Simulation summary

1. Li adatom on free-standing graphene with a divacancy having 4 edge C atoms substituted by N, at its adsorption site: r2SCAN+rVV10 (remark: the spin state depends on the k-mesh) local magnetic moment on the Li atom from Hirshfeld partitioning 0.01 μ_B, net spin magnetization 0.99 μ_B
2. one Li atom on free-standing pristine monolayer 1T-ZrS2, where it lands: r2SCAN+rVV10 (remark: the spin state depends on the k-mesh) local magnetic moment on the Li atom from Hirshfeld partitioning 0.00 μ_B, net spin magnetization 1 μ_B